Calculations on RbCuTiN2 [P-4m2] (-1.6% (110) biaxial strain) with PET-OMat-S+D3(BJ) (machine-learned potential) yield a strain energy of 5.047 meV per atom and a mean in-plane stress (negative in compression) of -3.243 GPa.
With PBE, we obtain for Ag2CuSn [Pmm2] (+1% (001) biaxial strain) a strain energy of 1.086 meV per atom and a mean in-plane stress (negative in compression) of 1.041 GPa.
Calculations on Ga2Al2Sb3As [R3m] (+0.5% biaxial strain in the (11-20) plane) with PBE yield a strain energy of 0.429 meV per atom and a mean in-plane stress (negative in compression) of 0.533 GPa.
With MACE-MPA-0+D3(BJ) (machine-learned potential), we obtain for InGa3Se2S2 [P3m1] (+3.6% (10-10) biaxial strain) a strain energy of 13.13 meV per atom and a mean in-plane stress (negative in compression) of 2.112 GPa.
With PBEsol, we obtain for LaLuO3 [C2/m] (+2% uniaxial strain along [100]) a strain energy of 1.733 meV per atom and an applied uniaxial stress (σ > 0 for tension) of 2.011 GPa.
Calculations on a sheet of NbZrS2Te2 (+2.4% biaxial strain in its plane) with MACE-MPA-0 (machine-learned potential) yield a strain energy of 8.221 meV per atom and an average in-plane stress (tensile positive) of 1.323 N/m.
With Buckingham (force field), we obtain for rutile titanium(IV) oxide ([001] axis strained uniaxially by -1%) a strain energy of 1.169 meV per atom and an applied uniaxial stress (σ > 0 for tension) of -3.706 GPa.
With PET-MAD-S 1.6 (machine-learned potential), we obtain for a sheet of GeSb2Se2Te2 (+2.25% uniaxial strain along a shortest lattice vector, other dimensions held) a strain energy of 2.337 meV per atom and a 2D uniaxial stress σ (positive in tension) of 1.543 N/m.